DFT-r2SCAN predicts that a single H at an O vacancy in amorphous In-Ga-Sn-Zn-O with atomic ratio In:Ga:Sn:Zn = 2:1:1:2 (charge state 0, H bonded to Ga (1.61 Å) and In (2.40 Å), closest O 2.50 Å away from H) (remark: a learned potential made the glass) has a Bader charge of the hydrogen atom of -0.42 e. DFT-r2SCAN gives H migration by the interstitial mechanism in MoSi2 (I4/mmm) (at the highest saddle for diffusion in three dimensions, H next to 2 Si) a net Bader charge of hydrogen of -0.74 e and a V_Bader(H) of 4.4 Å³.